DFT results

When TiSiN2O (No. 9) is calculated with HSEsol, the computed direct band gap is 3.736 eV.
When Si7Ge (No. 215) is calculated with PBEsol, the mass per unit volume is 2.748 g cm⁻³, the average nearest-neighbor distance ⟨dNN⟩ is 2.360 angstrom, the lattice parameter along the a axis is 5.459 angstrom, the average distance from Si to its 4 nearest neighbors is 2.360 angstrom and the average distance from Ge to its 4 nearest neighbors is 2.388 angstrom.
When the B1 zirconium nitride(001) surface (4.6 Å thick film) is calculated with PBE (remark: doubtful: it includes the strain energy of another functional's geometry), the surface energy per unit area is 1.38 J m⁻².
When the (110) surface of zinc-blende GaP (F-43m) (7.7 Å film) is calculated with HSE06@PBE, the ionization potential is 5.80 eV. Measurements on it find an ionisation energy of 5.98 eV (single crystal, (110) face, 1x1 surface).
When Al4SbAs3 (P-43m) is calculated with PBE+D3(BJ), the polycrystalline longitudinal sound velocity is 5.555 km/s, the S-wave velocity of the polycrystalline material is 3.135 km/s and the Debye temperature derived from elastic moduli is 356.8 K.
We ran LDA on the cobalt monoboride(001) surface (No. 62) (5.8 Å thick film) and found that its E_vac − EF is 5.40 eV.
We ran HSE06 on the (100) surface of Hg2MgSTe2 (Imm2) (8.9 Å film) and found that its ionization potential is 5.77 eV.
When an ultrathin sheet of hafnium diselenide (in-plane strain εxx = εyy = +1%) is calculated with PBEsol, the lattice parameter along the a axis is 3.746 angstrom and the vertical distance between the top and bottom atoms is 3.117 angstrom.
We ran PBEsol on the TiNiGe2(100) surface (No. 31) (3.9 Å thick film) and found that its surface energy per unit area is 1.27 J m⁻².
We ran PET-OMat-S (machine-learned potential) on Sr4Sn2BiSbP4 (No. 107) and found that its V/N is 29.7 Å3/atom.
We ran rev-vdW-DF2 on the (001) surface of FePtSi2 (P21) (9.4 Å film) (remark: doubtful) and found that its computed VBM–CBM gap is 0.00 eV.
We ran PBE on the (0001) surface of beta-Si3N4 (P63/m) (5.9 Å film) and found that its surface energy per unit area is 2.61 J m⁻². Experiment gives Si3N4 (phase not stated) a mean surface energy of 1.8 J/m² (clean powder).
When Ge substituting for As (site 2 of 3) in Ga4NAs3 (Cm) (8.33% Ge) is calculated with PBEsol, the density of states within about 0.4 eV of the Fermi energy is 0.131 states/eV per atom.
We ran PBE on PdPtGe2 (No. 31) (remark: doubtful: it includes the strain energy of another functional's geometry) and found that its ΔEf is -0.45 eV/atom.
When Hf4CN3 (No. 221) is calculated with LDA, the V/N is 11.3 Å3/atom.
We ran PBE on T′-lanthanum cuprate and found that its ΔEf is -2.62 eV/atom.